We ran DFT (PBEsol) on GeSiCSn (Pmn21) (+1.5% uniaxial strain along [100]) and found that its DOS within ~0.2 eV of E_F is 0.278 states/eV per atom and its uniaxial stress σ (positive in tension) is 2.281 GPa. We ran TPSS on PdPt2Si4Ti (#6) (remark: doubtful: it includes the strain energy of another functional's geometry) and found that its ΔH_f is -0.6 eV atom⁻¹. We ran r2SCAN meta-GGA on CuAu-ordered In0.5Ga0.5Sb (remark: doubtful: the gap is so narrow that the bands may be crossed or inverted) and found that its calculated direct band gap is 0.023 eV. Measurements on In0.5Ga0.5Sb (alloy, F-43m) find a band gap of 0.43 eV. We ran HSE06 hybrid DFT on ordered Si0.5Ge0.5 (#160) and found that its calculated bandgap is 1.0 eV. When Si0.5Ge0.5 (alloy, amorphous) is measured, the optical gap is 1.45 eV (film, hydrogenated a-Si,Ge:H, about 50 at.% Ge, glow discharge, Tauc plot).